When potassium scandium plutonium oxide (K<sub>3</sub>ScPu<sub>2</sub>O<sub>9</sub>) (P-3m1) is calculated with r2SCAN shifted to the HSE06 gap, the ordinary-ray index of refraction at a wavelength of 589 nm is 2.36 and the refractive index at 589 nm for light polarized along c is 2.38.
We ran r2SCAN+rVV10 shifted to the HSE06 gap on C<sub>12</sub>H<sub>16</sub>FNO<sub>4</sub> (P-1) and found that its refractive index at 589 nm in a direction 30° from the b axis is 1.54, its refractive index n for 589 nm light polarised at 14° to the c axis is 1.75 and its n (λ = 589 nm, E at 35° to a) is 1.77.
When ordered MoTe<sub>1.5</sub>S<sub>0.5</sub> (P3m1) is calculated with r2SCAN+rVV10 shifted to the HSE06 gap, the ordinary-ray index of refraction at a wavelength of 589 nm is 5.75 and the refractive index at 589 nm for light polarized along c is 4.02.
When MnKPO<sub>3</sub>F<sub>3</sub> (P2<sub>1</sub>/c) is calculated with r2SCAN+U shifted to the HSE06 gap, the n<sub>b</sub>(589 nm) is 1.58, the n (λ = 589 nm, E at 39° to a) is 1.60 and the refractive index n for 589 nm light polarised at 14° to the c axis is 1.68.
We ran r2SCAN+rVV10 shifted to the HSE06 gap on K2ThSeS2 (C2/m) and found that its refractive index n for 589 nm light polarised at 8° to the c axis is 2.15, its refractive index at 589 nm nearly parallel to a* is 2.25 and its n<sub>b</sub>(589 nm) is 2.26.
We ran r2SCAN shifted to the HSE06 gap on Al<sub>2</sub>CuSi<sub>2</sub>O<sub>7</sub>F<sub>2</sub> (Pnma) and found that its RI at 589 nm (along a) is 1.60, its n<sub>b</sub>(589 nm) is 1.63 and its refractive index at 589 nm for light polarized along c is 1.58.
We ran r2SCAN+rVV10 shifted to the HSE06 gap on C4H6AgN3 (#122) and found that its ordinary-ray index of refraction at a wavelength of 589 nm is 1.81 and its refractive index at 589 nm for light polarized along c is 1.76.
We ran r2SCAN+rVV10 shifted to the HSE06 gap on C<sub>6</sub>H<sub>22</sub>Cl<sub>4</sub>N<sub>2</sub>Sn (P-1) and found that its refractive index n for 589 nm light polarised at 8° to the c axis is 1.68, its n (λ = 589 nm, E at 19° to a) is 1.68 and its refractive index at 589 nm in a direction 24° from the b axis is 1.70.
We ran r2SCAN+rVV10 shifted to the HSE06 gap on silver niobium fluoride (AgNb<sub>2</sub>F<sub>12</sub>) (P-1) and found that its refractive index n for 589 nm light polarised at 37° to the c axis is 1.58, its refractive index at 589 nm in a direction 12° from the b axis is 1.67 and its n (λ = 589 nm, E at 47° to a) is 1.68.
When SrS<sub>2</sub>O<sub>7</sub> (P-1) is calculated with r2SCAN shifted to the HSE06 gap, the refractive index at 589 nm in a direction 45° from the b axis is 1.47, the refractive index n for 589 nm light polarised at 35° to the c axis is 1.47 and the n (λ = 589 nm, E at 28° to a) is 1.48.
We ran r2SCAN+rVV10 shifted to the HSE06 gap on cesium silver plutonium chloride (CsAgPuCl<sub>6</sub>) (P-31c) and found that its ordinary-ray index of refraction at a wavelength of 589 nm is 1.93 and its refractive index at 589 nm for light polarized along c is 1.76.
When UZr2S6 (P-31m) is calculated with r2SCAN+rVV10 shifted to the HSE06 gap, the ordinary-ray index of refraction at a wavelength of 589 nm is 3.77 and the refractive index at 589 nm for light polarized along c is 2.41.
When LaH<sub>2</sub>At (Pmmn) is calculated with r2SCAN shifted to the HSE06 gap, the RI at 589 nm (along a) is 2.81, the n<sub>b</sub>(589 nm) is 2.83 and the refractive index at 589 nm for light polarized along c is 2.95.
We ran r2SCAN shifted to the HSE06 gap on Li2PbPuS4 (P2/m) and found that its refractive index n for 589 nm light polarised at 54° to the c axis is 2.59, its n<sub>b</sub>(589 nm) is 2.84 and its n (λ = 589 nm, E at 33° to a) is 2.91.
When zinc palladium bromide (ZnPdBr<sub>6</sub>) (C2/m) is calculated with r2SCAN+rVV10 shifted to the HSE06 gap, the n<sub>b</sub>(589 nm) is 2.84, the refractive index n for 589 nm light polarised at 9° to the c axis is 2.99 and the refractive index at 589 nm nearly parallel to a* is 3.54.
We ran r2SCAN+rVV10 shifted to the HSE06 gap on LuKGeSe<sub>3</sub> (P2<sub>1</sub>/m) and found that its refractive index n for 589 nm light polarised at 20° to the c axis is 2.58, its n (λ = 589 nm, E at 39° to a) is 2.71 and its n<sub>b</sub>(589 nm) is 4.47.
We ran r2SCAN shifted to the HSE06 gap on SrCs<sub>2</sub>P<sub>2</sub>O<sub>6</sub> (R-3m) and found that its ordinary-ray index of refraction at a wavelength of 589 nm is 1.72 and its refractive index at 589 nm for light polarized along c is 1.71.
When RbCoRhCl6 (C2) is calculated with r2SCAN+U+rVV10 shifted to the HSE06 gap, the refractive index at 589 nm for light polarized along c is 1.85, the RI at 589 nm (along a) is 1.92 and the n<sub>b</sub>(589 nm) is 1.92.
When V4O3F9 (P1) is calculated with r2SCAN+U shifted to the HSE06 gap, the refractive index n for 589 nm light polarised at 30° to the c axis is 1.73, the n (λ = 589 nm, E at 39° to a) is 2.03 and the refractive index at 589 nm in a direction 42° from the b axis is 2.51.
We ran r2SCAN shifted to the HSE06 gap on barium zirconium fluoride (Ba<sub>2</sub>ZrF<sub>8</sub>) (Pnma) and found that its RI at 589 nm (along a) is 1.57, its n<sub>b</sub>(589 nm) is 1.59 and its refractive index at 589 nm for light polarized along c is 1.59.
We ran r2SCAN shifted to the HSE06 gap+SOC on calcium ytterbium bromide (CaYbBr<sub>4</sub>) (C2/m) and found that its refractive index n at 589 nm for polarisation normal to (100) is 1.76, its n<sub>b</sub>(589 nm) is 1.91 and its refractive index at 589 nm for light polarized along c is 1.92.
We ran r2SCAN+rVV10 shifted to the HSE06 gap on Ag2CdGeCl6 (R3) and found that its ordinary-ray index of refraction at a wavelength of 589 nm is 2.14 and its refractive index at 589 nm for light polarized along c is 2.11.
We ran r2SCAN+rVV10 shifted to the HSE06 gap on francium lithium phosphide (FrLi<sub>2</sub>P) (Pmmn) and found that its RI at 589 nm (along a) is 2.65, its n<sub>b</sub>(589 nm) is 2.85 and its refractive index at 589 nm for light polarized along c is 3.21.
When cesium rubidium protactinium oxide (Cs<sub>2</sub>RbPaO<sub>4</sub>) (P2/m) is calculated with r2SCAN shifted to the HSE06 gap, the n (λ = 589 nm, E at 53° to a) is 1.82, the n<sub>b</sub>(589 nm) is 1.88 and the refractive index n for 589 nm light polarised at 30° to the c axis is 1.92.